DFT results

Crystal; Symmetry; System; Theory; Remark; Highest phonon wavenumber at q = 0 (without LO–TO splitting) [cm-1]; measured
Zr₄WCr; P4/mmm, no. 123; in the unit cell of Ta₄WCr; DFT (PBEsol); without LO-TO splitting; 246; -
Ga₃AlAs₄; R3m, no. 160; -; DFT (PBEsol); without LO-TO splitting; 366; -
BaWS₄; I4₁/a, no. 88; -; r2SCAN meta-GGA; without LO-TO splitting; 487; -
chalcopyrite CuGaSe₂; -; under an applied pressure of 2 GPa; PET-OMAD-S (machine-learned potential); without LO-TO splitting; 251; CuGaSe2 (chalcopyrite, I-42d) at ambient pressure: highest zone-centre phonon = 273 cm⁻¹ (single crystal, E mode, Raman)
TaNbCo₆; Fm-3m, no. 225; -; PET-OMat-S (machine-learned potential); without LO-TO splitting; 265; -
In7AlN4P4; P3m1; -; PET-OMat-S (machine-learned potential); without LO-TO splitting; 527; -
Be₂Hg₂ZnS₅; I-4m2, no. 119; [110] axis strained uniaxially by -1.2%; DFT (PBEsol); without LO-TO splitting; 567; -
Sc₂HfCu; P4/mmm, no. 123; [001] axis strained uniaxially by +0.5%; DFT (PBEsol); without LO-TO splitting; 194; -
MgSrNF; R3m, no. 160; -; PET-MAD-S 1.6 (machine-learned potential); without LO-TO splitting; 453; -
α-Bi₂SeO₅; Aem2, no. 39; [001] axis strained uniaxially by -0.8%; rVV10; without LO-TO splitting; 745; -
In₃Al₃P₂Sb₄; P3m1, no. 156; -; PET-MAD-S 1.6 (machine-learned potential); without LO-TO splitting; 407; -
In2Ga3NAs4; R3m; -; r2SCAN meta-GGA; without LO-TO splitting; 580; -
MgPt₂In; I4/mmm, no. 139; -3% (001) biaxial strain; SevenNet-l3i5 (machine-learned potential); without LO-TO splitting; 284; -
Sr₂Sc₂O₅; P4/mmm, no. 123; -; DFT (PBEsol); without LO-TO splitting; 773; -
AgCuMgSnTe4; I-4; -1% uniaxial strain along [001]; DFT (PBEsol); without LO-TO splitting; 252; -
Ag2P2O7; C2/m; -; r2SCAN meta-GGA; "doubtful: the result may have an error that comes from the set-up or the analysis; without LO-TO splitting"; 1111; -